First-principles data

compound & symmetry & system & theory & remark & result \\
\hline
La2AuIn8 intermetallic & P4/mmm, tetragonal & point defect Gd_La, 1 in 8 & HSE & - & N(E) within ~0.4 eV of E_F 0.355 states/eV per atom; spin polarization near E_F -0.25 %; total spin magnetic moment of the cell 7.03 μ_B; largest local magnetic moment (spin contribution) 7.215 μ_B \\
Ta3WTi2C6 & P-1 & neutral W-on-Ti antisite, 24-atom cell & GGA-PBEsol & - & N(E) within ~0.4 eV of E_F 0.313 states/eV per atom \\
Ge3Si6C & Imm2 & - & GGA-PBEsol & - & N(E) within ~0.4 eV of E_F 0.097 states/eV per atom \\
calcium molybdenum sulfide CaMo6S8 & R-3, rhombohedral & point defect P_S (next to 1 Ca and 3 Mo), 1 in 16 & HSE & - & N(E) within ~0.4 eV of E_F 0.343 states/eV per atom \\
ScAuGa intermetallic & P31m, trigonal & - & r²SCAN & - & N(E) within ~0.4 eV of E_F 0.298 states/eV per atom \\
B3N2As & P3m1, trigonal & point defect Ge_As (site 2 of 2), 1 in 8 & r²SCAN+SOC & - & N(E) within ~0.4 eV of E_F 0.074 states/eV per atom \\
La3Zn8In3 intermetallic & C2/m, monoclinic & - & r²SCAN+D3(BJ) & - & N(E) within ~0.4 eV of E_F 0.479 states/eV per atom \\
zirconium titanium niobium nitride Zr2Ti4NbN7 & R-3m, rhombohedral & - & r²SCAN+D3(BJ)-ATM & - & N(E) within ~0.4 eV of E_F 0.391 states/eV per atom \\
Ga2AlN2As & Pm & neutral N vacancy (site 1 of 4), 24-atom cell & DFT-LDA & - & N(E) within ~0.4 eV of E_F 0.173 states/eV per atom \\
Ni7PdPt8 intermetallic & I4/mmm, tetragonal & middle pair & HSE & doubtful: the run may have ended in a false, metastable or unconverged electronic or spin state & N(E) within ~0.4 eV of E_F 0.350 states/eV per atom; spin polarization near E_F -31.82 %; total spin magnetic moment of the cell 23.6 μ_B; largest local magnetic moment (spin contribution) 1.426 μ_B \\
Ge3SiC & Cm, monoclinic & point defect B_C (next to 3 Ge and 1 Si), 1 in 6 & BLYP & - & N(E) within ~0.4 eV of E_F 0.093 states/eV per atom \\
barium magnesium silver germanide BaMgAgGe2 & I-4m2, tetragonal & - & vdW-DF-cx & - & N(E) within ~0.4 eV of E_F 0.280 states/eV per atom \\
NbMoCu2Al8 & P312 & neutral Al vacancy (next to 6 Al, 3 Cu and 3 Nb), 36-atom cell & r²SCAN & - & N(E) within ~0.4 eV of E_F 0.474 states/eV per atom \\
ScSe (scandium monoselenide) & P63/mmc, hexagonal & point defect S_Se (site 1 of 2), 1 in 16 & r²SCAN & - & N(E) within ~0.4 eV of E_F 0.462 states/eV per atom \\
yttrium iridium gallium silicide Y2Ir3GaSi4 & P-4m2, tetragonal & - & HSE12s & - & N(E) within ~0.4 eV of E_F 0.385 states/eV per atom \\
MgHfAs & Fmmm & - & HSE & - & N(E) within ~0.4 eV of E_F 0.346 states/eV per atom \\
NiCu4 intermetallic & I4/mmm, tetragonal & - & HISS & - & N(E) within ~0.4 eV of E_F 0.294 states/eV per atom \\
YIn2SnSe4 & P2/m & - & r²SCAN & - & N(E) within ~0.4 eV of E_F 0.301 states/eV per atom \\
Ti3Sn intermetallic & Pm-3n, cubic & point defect Cd_Sn, 1 in 8 & r²SCAN+SOC & - & N(E) within ~0.4 eV of E_F 1.395 states/eV per atom \\
Ca2TiPt3Si4 & C222 & Pd substituting for Pt (4-fold site), 1 in 9 & BEEF-vdW & - & N(E) within ~0.4 eV of E_F 0.491 states/eV per atom \\
MoPtPdNi intermetallic & P4mm, tetragonal & - & r²SCAN & - & N(E) within ~0.4 eV of E_F 0.840 states/eV per atom \\
Ba4Ga intermetallic & I4/m, tetragonal & point defect H_i (q = 0), 25-atom cell & GGA-PBEsol & - & N(E) within ~0.4 eV of E_F 1.010 states/eV per atom \\
Pt4Ni3Al2 intermetallic & C2/m, monoclinic & point defect Pd_Pt (next to 4 Al, 4 Ni and 4 Pt), 1 in 16 & vdW-DF & - & N(E) within ~0.4 eV of E_F 1.009 states/eV per atom \\
ordered Zr0.5Ti0.5Te2 & P2/m, monoclinic & - & rev-vdW-DF2 & - & N(E) within ~0.4 eV of E_F 0.474 states/eV per atom \\